Calculated properties

[r2SCAN+rVV10] substitutional Mo on the S site in freestanding 2H-MoS2 monolayer: charge state with the lowest formation energy at midgap EF = 0.00 e
[HSE06] tantalum occupying one tungsten site in a single layer of 2H-WSe2 in vacuum with both in-plane lattice constants expanded by 2%: charge state with the lowest formation energy at midgap EF = -1 e, largest stable q (signed) = 0.00 e, lowest stable charge state = -1 e
[rev-vdW-DF2] Sb on In's site beside a vacancy of Se in free-standing monolayer InSe: charge state with the lowest formation energy at midgap EF = 0.00 e
[dielectric-dependent range-separated hybrid r2SCAN] interstitial Pt inside the layer in free-standing monolayer 1T-PtS2 (remark: a further charge may be stable): charge state with the lowest formation energy at midgap EF = 0.00 e, largest stable q (signed) = 1 e, lowest stable charge state = -1 e
[r2SCAN+rVV10] substitutional Si on the Te site in freestanding 2H-MoTe2 monolayer: charge state with the lowest formation energy at midgap EF = 0.00 e
[dielectric-dependent range-separated hybrid r2SCAN] Nb_W in freestanding 1L WS2 (2H phase, biaxial strain ε = −2%): charge state with the lowest formation energy at midgap EF = -1 e, largest stable q (signed) = 0.00 e, lowest stable charge state = -1 e
[rev-vdW-DF2] C_S in free-standing monolayer Janus 2H-MoSSe: charge state with the lowest formation energy at midgap EF = 0.00 e
[rev-vdW-DF2] O adatom defect in free-standing monolayer GaSe: charge state with the lowest formation energy at midgap EF = 0.00 e
[HSE06] substitutional Ge on the Ga site in freestanding GaS monolayer: charge state with the lowest formation energy at midgap EF = 1 e, largest stable q (signed) = 1 e, lowest stable charge state = -1 e
[HSE06] freestanding 1T-HfS2 monolayer with one F adatom: charge state with the lowest formation energy at midgap EF = -1 e, largest stable q (signed) = 1 e, lowest stable charge state = -1 e
[dielectric-dependent range-separated hybrid r2SCAN] same-side Se divacancy in free-standing single-layer 1T-ZrSe2 (remark: a further charge may be stable): charge state with the lowest formation energy at midgap EF = 2 e, largest stable q (signed) = 2 e, lowest stable charge state = 0.00 e
[r2SCAN+rVV10] S_Se in free-standing monolayer Janus 2H-WSSe: charge state with the lowest formation energy at midgap EF = 0.00 e
[rev-vdW-DF2] C_P substitutional impurity in free-standing 2D black phosphorus (phosphorene): charge state with the lowest formation energy at midgap EF = 0.00 e
[r2SCAN+rVV10] Cl on S's site in free-standing monolayer SnS (puckered): charge state with the lowest formation energy at midgap EF = 1 e
[r2SCAN+rVV10] monolayer 1T-ZrS2 (free-standing) containing O2_S: charge state with the lowest formation energy at midgap EF = 0.00 e
[r2SCAN+rVV10] Cl adatom defect in free-standing monolayer MoSi2N4: charge state with the lowest formation energy at midgap EF = -1 e
[HSE06] Sn-substitutional Sb in freestanding ML 1T-SnS2: charge state with the lowest formation energy at midgap EF = 1 e, largest stable q (signed) = 1 e, lowest stable charge state = -1 e
[rev-vdW-DF2] Zn on Ge's site in free-standing monolayer GeSe (puckered): charge state with the lowest formation energy at midgap EF = 0.00 e
[HSE06] Cd substituting for B in free-standing single-layer h-BN: charge state with the lowest formation energy at midgap EF = -1 e, largest stable q (signed) = 1 e, lowest stable charge state = -1 e
[HSE06] Re on Mo's site beside an adatom of H in free-standing monolayer 2H-MoSe2: charge state with the lowest formation energy at midgap EF = 0.00 e, largest stable q (signed) = 2 e, lowest stable charge state = 0.00 e
[HSE06] S_ads on free-standing monolayer penta-PdS2: charge state with the lowest formation energy at midgap EF = 0.00 e, only stable charge state = 0.00 e
[r2SCAN+rVV10] GaTe (monolayer, freestanding) with an in-plane pair of adjacent V_Te defects: charge state with the lowest formation energy at midgap EF = 0.00 e
[rev-vdW-DF2] substitutional O on the Te site in freestanding 2H-WTe2 monolayer: charge state with the lowest formation energy at midgap EF = 0.00 e
[rev-vdW-DF2] Pt-substitutional Ni in freestanding ML 1T-PtSe2: charge state with the lowest formation energy at midgap EF = 0.00 e